Computed values

| crystal | space group | case | theory | surface energy σ [J/m2] |
|---|---|---|---|---|
| LaCoAl (401̄) surface | No. 12 | without spin polarization | DFT (PBEsol) | 1.19 |